First-principles data

Compound; Space group; Case; Method; Remark; Result; measured
trigonal In₃GaSe₃S; P3m1, No. 156; -; HSE06@PBE; -; "calculated maximum gap around the Fermi energy 1.201 eV; calculated occupied-unoccupied gap 1.201 eV"; -
orthorhombic Ti₂GaAl; Pmmm, No. 47; (110) surface, 6.9 Å slab; DFT (LDA); -; density of states within about 0.2 eV of the Fermi energy 1.206 states/eV per atom; -
GaAlAs2; P3m1; neutral As vacancy (site 2 of 6), 36-atom cell, from the pure elements; DFT-r2SCAN; doubtful; formation energy E_f 4.5 eV; -
tetragonal PtNiSi₂; P4mm, No. 99; -; DFT-PBEsol; -; "lattice constant a 3.266 Å; c lattice constant 4.847 Å"; -
rock-salt CaO; Fm-3m; (110) surface, 10.2 Å film; DFT-PBE; -; surface energy 1.5 J m⁻²; CaO (Fm-3m): mean surface energy = 1.31 J/m² (296 K, total surface energy, heat of solution)
3R-MoSSe; -; 2D slab, 3-layer-thick film; DFT (LDA); doubtful; conduction band minimum below the vacuum level 5.5 eV; -
rhombohedral InAlO₃; R3c, No. 161; (112̄0) surface, 10.4 Å slab; RPBE; -; E_vac − E_VBM 6.5 eV; -
AlN; -; sheet; r²SCAN+D4; -; E_vac − E_VBM 5.6 eV; -
tetragonal HfBiZn; P4/mmm, No. 123; -; DFT-PBE; -; density of states within about 0.2 eV of the Fermi energy 0.636 states/eV per atom; -
SnGeBi₄Se₄Te₄; -; neutral tin-on-bismuth antisite (site 2 of 4) in a sheet, 28-atom supercell, referenced to the pure elements; PBE+D3(BJ); doubtful: it includes the strain energy of another functional's geometry; formation energy E_f -0.1 eV; -
β-gallium(II) sulfide; -; 2D slab, 1 monolayer; r²SCAN+D3(BJ)-ATM; -; E_vac − E_VBM 6.5 eV; GaS (P63/mmc): ionisation energy = 6.5 eV
spinel MnIn₂O₄; -; -; DFT (LDA); not the ground state; magnetic moment per atom 0.7 μB per atom; -
orthorhombic molybdenum diphosphide; Cmc2₁, No. 36; (010) surface, 16.7 Å slab; DFT-r2SCAN; -; "mean nearest-neighbor separation 2.265 Å; z_max − z_min of the slab's atomic positions 15.67 Å; shortest interatomic distance d_min 2.140 Å"; -
rhombohedral boron subarsenide; R3̄m, No. 166; neutral arsenic vacancy, supercell size: 28 atoms, chemical potential limit: As-rich; DFT-PBE; -; formation energy E_f 5.5 eV; -
ZrTi2C; P63/mmc; -; DFT (LDA); -; density of states within about 0.4 eV of the Fermi energy 0.783 states/eV per atom; -
cubic TiPtSi; F4̄3m, No. 216; -; DFT-PBE; doubtful; "mean high-frequency relative permittivity 18.27; static refractive index n(0) averaged over directions 4.275"; -
alpha-quartz germanium dioxide; P3₂21, No. 154; (0001) surface, 9.6 Å slab; DFT-PBE; -; surface energy 0.5 J m⁻²; -
V12FeCoNi2; Fm-3; -; DFT-PBEsol; -; "mass density 7.209 g/cm3; mean nearest-neighbor separation 2.355 Å; lattice constant a 9.194 Å; mean interatomic distance between cobalt and its 12 nearest neighbouring atoms 2.574 Å; mean interatomic distance between iron and its 12 nearest neighbouring atoms 2.559 Å"; -
triclinic Ga₅AlAs₄Sb₂; P1, No. 1; -; DFT-r2SCAN; -; "lattice constant a 4.125 Å; b 7.151 Å; c lattice constant 10.90 Å"; -
cubic Zn₃CdTe₄; P4̄3m, No. 215; -; PET-OMat-S (machine-learned potential); -; volume per atom 31 Å3/atom; -
orthorhombic bismuth selenide; Pnma, No. 62; (001) surface, 11.4 Å slab; HSE06@PBE; -; E_vac − E_VBM 5.8 eV; -
monoclinic Hf₃ZrSeS₃Te₄; Cm, No. 8; -; PBE+D3(BJ); -; calculated E_g 0.0 eV; -
tetragonal Y₂BiSb₃O₈Br₂; I4mm, No. 107; -; DFT (LDA); -; calculated E_g 0.6 eV; -
L11 CoPt; -; (101̄0) surface, 3.8 Å slab; DFT-PBEsol; -; calculated E_g 0.0 eV; bulk CoPt (phase not stated): band gap = 0 eV (metallic, no gap)